Calculated properties

* PtIn6Ge2O9 (Fm-3m, #225): GGA-PBE theoretical bandgap 1.35 eV
* Li2HfV2O5 (P-1, #2): r2SCAN meta-GGA ΔE_f -2.70 eV per atom
* TiOs3 (Pm-3m, #221): GGA-PBE magnetic moment per atom 0.00 μB per atom
* Mg2SiN3 (Cmc21, #36): r2SCAN meta-GGA G 61 GPa, modulus of elasticity 159 GPa
* LaCeSb (I4/mmm, #139): GGA-PBE volume per atom 30.9 Å³/atom
* Na2NiTe2 (C2/m, #12): r2SCAN+rVV10 magnetic moment per atom 0.00 μB per atom
* PbTa2O6 (P-31m, #162): HSE06 hybrid DFT theoretical minimum direct band gap 4.50 eV, theoretical band gap with SOC 3.66 eV, density ρ 8.38 g cm⁻³, signed distance to the hull of all other phases (positive above) 14 meV per atom
* CaSnO3 (R-3): r2SCAN meta-GGA ΔE_f -2.49 eV per atom
* W2Co3Ni3 (P63/mmc, #194): r2SCAN meta-GGA ΔE_f 0.10 eV per atom
* BeB7 (Ima2): r2SCAN+rVV10 magnetic moment per atom 0.00 μB per atom
* LaYO3 (Cm, #8): r2SCAN meta-GGA volume per atom 15.4 Å³/atom
* Sr3Fe2O5 (Immm, #71): r2SCAN meta-GGA density ρ 5.23 g cm⁻³, signed distance to the hull of all other phases (positive above) 50 meV per atom, crystal binding energy relative to isolated atoms 5.29 eV per atom